Simulation summary

Formula & Case & Method & Length of the breaking Ni–C bond [angstrom] & Ni–C Mayer BO (bond being broken) & Length of the breaking H–I bond [angstrom] & H–I Mayer BO (bond being broken) & Length of the developing nickel–iodine bond [angstrom] & Mayer bond order (MBO) of the Ni–I bond being formed \\
\hline
the transition state of the gas-phase protolysis Ni(CH2CHCH2)2 + HI → Ni(CH2CHCH2)I + CH3CHCH2 & singlet path & ωB97X-D3(BJ) & 1.98 & 1.67 & 1.85 & 0.49 & 2.66 & 0.52 \\